{"formula": "tungsten ditelluride (WTe2)", "case": "freestanding sheet, in-plane εxx = εyy = +3%", "xc": "WC", "ionisation energy [eV]": 4.82}
{"formula": "SnPtS2Se2", "case": "freestanding sheet", "xc": "r2SCAN", "remark": "doubtful", "ionisation energy [eV]": 5.73}